{"compound": "bare W(110)", "system": "reaction MoO2Cl2 → MoO2Cl* + Cl* at a full inhibitor layer of 3-hexyne (bound by hexyne → C6H9* + ½ H2; 3.4 per nm²), less one molecule per cell,, 1.48 nm² cell", "method": "rev-vdW-DF2//r2SCAN+rVV10", "remark": "not checked against measurements; an unconfirmed saddle", "transition-state energy relative to the separated reactants [eV]": -3.94, "activation energy from the adsorbed state [eV]": 0.33}
{"compound": "amorphous HfO2 with 6.7 OH per 100 Å² of surface", "system": "reaction O-H* + Ru(EtCp)2 → O-Ru(EtCp)* + EtCpH (Ru(EtCp)2 = bis(ethylcyclopentadienyl)ruthenium) at a full inhibitor layer of 3-hexyne (bound by hexyne + H* → C6H11*; 2.5 per nm²), lateral cell area: 1.19 nm²", "method": "r2SCAN+rVV10", "remark": "not checked against measurements; from a constrained structure, not a true saddle; one patch of a glass that a learned potential made", "transition-state energy relative to the separated reactants [eV]": 1.90, "activation energy from the adsorbed state [eV]": 2.67, "TS energy on the inhibited surface relative to that on the uninhibited surface, each at its best site [eV]": 1.22}
{"compound": "amorphous SiO2 with 4.1 OH per 100 Å² of surface", "system": "reaction [C2F3O2]* + Ru(tmm)(CO)3 → [C2F3O2]Ru(tmm)(CO)2* + CO (Ru(tmm)(CO)3 = tricarbonyl(trimethylenemethane)ruthenium) at a full inhibitor layer of CF3COOH (bound by CF3COOH + OH* → C2O2F3* + H2O; 3.4 per nm²), less one molecule per cell,, lateral cell area: 1.45 nm²", "method": "r2SCAN+rVV10", "remark": "not checked against measurements; an unconfirmed saddle; one patch of a glass that a learned potential made; the slab has a lower form", "transition-state energy relative to the separated reactants [eV]": 1.19, "activation energy from the adsorbed state [eV]": 1.85}
{"compound": "bare Cu(111) slab", "system": "reaction HfCp(NMe2)3 → Hf(C5H5)(NMe2)2* + NMe2* (HfCp(NMe2)3 = (cyclopentadienyl)tris(dimethylamido)hafnium) at a full inhibitor layer of benzenethiol (bound by PhSH → C6H5S* + ½ H2; 5.4 per nm²), less one molecule per cell,, lateral cell area: 1.48 nm²", "method": "optB88-vdW//r2SCAN+rVV10", "remark": "not checked against measurements; a surface atom is drawn up, over an unknown barrier; from a constrained structure, not a true saddle; the inhibitors move aside, over an unknown barrier", "transition-state energy relative to the separated reactants [eV]": 2.63, "activation energy from the adsorbed state [eV]": 3.50, "TS energy on the inhibited surface relative to that on the uninhibited surface, each at its best site [eV]": 3.03}